DFT results

supported Co_6 cluster on bare m-WO3(001), minimum-energy configuration found, non-reacted with the surface by rev-vdW-DF2 (remark: the same calculation in r2SCAN+rVV10 missed its lab check; an atom lies within the surface) => formation energy per atom with respect to bulk metal 1.41 eV, binding energy per atom relative to free atoms (positive = bound) 3.76 eV, energy required to break up into separate 4- and 2-atom clusters on the surface 0.03 eV, energy required to break up into separate 3- and 3-atom clusters on the surface 0.68 eV
a 4-atom Re cluster on Si(111), with one CH3 on each top Si atom, lowest form found, unreacted with the surface by rev-vdW-DF2 (remark: the same calculation in r2SCAN+rVV10 missed its lab check; may include a change of the surface itself) => formation energy per atom with respect to bulk metal 4.45 eV, binding energy per atom relative to free atoms (positive = bound) 3.64 eV
supported Nb_3 cluster on bare m-HfO2(-111), minimum-energy configuration found, non-reacted with the surface by r2SCAN+rVV10 (remark: this method missed its lab check) => formation energy per atom with respect to bulk metal 2.24 eV, binding energy per atom relative to free atoms (positive = bound) 4.52 eV
a 2-atom Fe cluster on bare Ge(100), with buckled dimers (p(2×2)), lowest form found, including any reaction with the surface by rev-vdW-DF2 (remark: the same calculation in r2SCAN+rVV10 missed its lab check; an atom lies within the surface; it reacts with the surface, and a lower structure may well be missing) => formation energy per atom with respect to bulk metal 1.07 eV, binding energy per atom relative to free atoms (positive = bound) 3.97 eV
a 3-atom Fe cluster on a free monolayer of MoS2, with one top S in 16 missing, lowest form found, unreacted with the surface by r2SCAN+rVV10 (remark: this method missed its lab check; rests on an intact structure that is metastable against reacting with the surface) => formation energy per atom with respect to bulk metal 1.54 eV, binding energy per atom relative to free atoms (positive = bound) 3.35 eV
ruthenium cluster (n = 6) on a monolayer MoTe2 support, minimum-energy configuration found, non-reacted with the surface by DFT (PBEsol) (remark: the same calculation in r2SCAN+rVV10 missed its lab check; rests on an intact structure that is metastable against reacting with the surface; its magnetic state differs between methods) => formation energy per atom with respect to bulk metal 2.74 eV, binding energy per atom relative to free atoms (positive = bound) 5.02 eV, energy required to break up into separate 4- and 2-atom clusters on the surface 2.92 eV, energy required to break up into separate 3- and 3-atom clusters on the surface 3.78 eV
Pd4 cluster on Ti(0001), minimum-energy configuration found, non-reacted with the surface by RPBE (remark: the same calculation in r2SCAN+rVV10 missed its lab check; a larger cell may hold a lower, longer shape; the slab's magnetism may be an artefact; this method wrongly makes the bulk metal magnetic) => formation energy per atom with respect to bulk metal -1.18 eV